DFT results

Mn3PbGe2 [P6/mmm, #191] was studied in PBEsol (remark: doubtful), where its magneto-crystalline anisotropy energy per atom (positive values indicate an easy axis) equals -0.089 meV/atom.

Within r2SCAN, Pd2Pt6Si [Immm, #71] (-1.5% axial strain in the [010] direction) is found to have a cell parameter a of 3.948 Å, a length of lattice vector b of 8.115 Å, a unit-cell parameter c of 8.325 Å, a D_calc of 17.57 g/cm3, a mean nearest-neighbour (NN) spacing of 2.668 Å and a d_min(Si–first shell) of 2.656 Å.

Within optB88-vdW, cobalt monoboride [Pnma, #62] (remark: doubtful: the average over energy may be far from the value at the Fermi level itself, and can even change the other way) is found to have an average DOS within approximately ±0.2 eV of the Fermi level of 0.204 states/eV per atom.

Rb3NiO2 [P42/mnm, #136] (spin-restricted) was studied in r2SCAN, where its cell parameter a equals 6.287 Å, its unit-cell parameter c equals 7.288 Å, its D_calc equals 4.001 g/cm3 and its mean nearest-neighbour (NN) spacing equals 2.296 Å.

Within rVV10, C6H12S2 [P-1, #2] is found to have a formation energy of -0.17 eV atom⁻¹.

Sr3ZnSb2O9 [P-3m1, #164] was studied in PBEsol, where its formation energy equals -2.20 eV atom⁻¹.

Within SevenNet-0 (machine-learned potential), Mn3Pt2PdNi2 [Pmmm, #47] is found to have a volume of 13.6 Å³ per atom.

Within MACE-MPA-0 (machine-learned potential), Hf3TaMn4 [P4/mmm, #123] is found to have a formation energy of -0.21 eV atom⁻¹.